First-principles data

AlO3Sc (C2/m, monoclinic)
functional: PBE
conduction-band effective mass: 1.40 m_e

S8Se2Sn4Zr (P3m1, trigonal), (0001)-plane biaxial strain: +1.5%, cell clamped out of plane
functional: PBE+D3(BJ)
conduction-band effective mass: 0.59 m_e

KLaHfTiO6 (F-43m)
functional: PBEsol
conduction-band effective mass: 0.60 m_e

HfS5SeSn2 (P3m1, trigonal)
functional: r²SCAN+D3(BJ)
conduction-band effective mass: 0.51 m_e

Ge3Si3N8 (R-3m)
functional: PBE
conduction-band effective mass: 0.36 m_e

Al2B2BaO7 (R32, rhombohedral)
functional: r2SCAN
conduction-band effective mass: 0.54 m_e

Ga2S2Te (I41md, tetragonal)
functional: PBEsol
conduction-band effective mass: 0.38 m_e

AsNa6PS4Se4 (P1, triclinic), +0.5% isotropic strain within the (001) plane
functional: PBEsol
conduction-band effective mass: 0.50 m_e

alpha-Hg2MoO4, +2.4% [001] uniaxial strain, lateral dimensions fixed
functional: rev-vdW-DF2
conduction-band effective mass: 0.55 m_e

GeHfO6SnZr (R3m, rhombohedral)
functional: PBE
conduction-band effective mass: 0.52 m_e

ordered Sn0.25Si0.75O2 (Immm, orthorhombic), (001)-plane biaxial strain: -3%, cell clamped out of plane
functional: PBE
conduction-band effective mass: 0.38 m_e

Br2CsIPb (Amm2, orthorhombic), uniaxially strained by +1.5% along [100]
functional: PBEsol
conduction-band effective mass: 0.21 m_e

4H-SZn, +1.5% isotropic strain within the (0001) plane
functional: LDA
conduction-band effective mass: 0.16 m_e
experiment: unstrained SZn (phase not stated): electron mass 0.28 m_e (at Γ)

LuO6Pb2Ta (P4/mmm, tetragonal)
functional: r2SCAN
remark: doubtful
conduction-band effective mass: 0.50 m_e

B3Sb2As (Imm2)
functional: rev-vdW-DF2
conduction-band effective mass: 0.30 m_e

Mg5ZnO6 (P-6m2)
functional: PBE+rVV10L
conduction-band effective mass: 0.35 m_e